compound & case & functional & remark & q for all E$_F$ within the Si band gap [e] \\
\hline
Si dangling bond plus H, back-bonded to two Si and one O, near the interface of an Al$_2$O$_3$/SiO$_2$ stack on Si(001) & 0.6 Å beneath the top (001) surface of Si in contact with SiO$_2$, interface 1 & HISS & one site in one model; shallow levels aren't counted; a lower structure may be missing & 0.00 \\
SiO$_2$ on Si(001), model 2 & Si dangling bond (backed by three Si, a centre of the Pb family) with added F near the interface, 1.1 Å deep in Si, measured from interface 1 & HISS & one site in one model; shallow levels aren't counted; a lower structure may be missing & 0.00 \\
Si2=N• dangling bond near the Si$_3$N$_4$/Si(001) interface & depth in a-Si$_3$N$_4$ = 3.3 Å, relative to interface 2 & HISS & one site in one model; shallow levels aren't counted & -1 \\
added S atom at a regular Si-Si bond near the Si$_4$O$_5$N$_2$/Si(001) interface & depth in a-Si$_4$O$_5$N$_2$ = 0.1 Å, relative to interface 2 & r²SCAN & one site in one model; shallow levels aren't counted; the passivant doesn't stay bonded at the defect; includes a wider rearrangement of the stack & 0.00 \\
interstitial O near the interface of HfO2/SiO2 on Si(110) & 0.0 Å into the amorphous SiO2 from interface 1, the upper (110) face of Si against SiO2, bonded to 2 Si at charge +2, bonded to 2 Si at charge 0 & TASK & one site in one model; shallow levels aren't counted & 0.00 \\
interstitial O near the HfO$_2$/Si(001) interface & 0.6 Å into the Si from interface 1, the upper (001) face of Si against HfO2, bonded to 2 Si at charge 0, bonded to 1 Hf + 1 Si at charge -2 & HSE & one site in one model; shallow levels aren't counted & 0.00 \\
O-vacancy–2F complex near the interface of an Al$_2$O$_3$ overlayer on Si(001) & 0.2 Å from the upper (001) face of Si, interface 1, into amorphous Al$_2$O$_3$ & r²SCAN & one site in one model; shallow levels aren't counted & 0.00 \\
N dangling bond, backed by two Si, with its N atom replaced by S, near the Si(001)/Si$_2$N$_2$O interface & depth in a-Si$_2$N$_2$O = 0.4 Å, relative to interface 1 & HSE & one site in one model; shallow levels aren't counted & 0.00 \\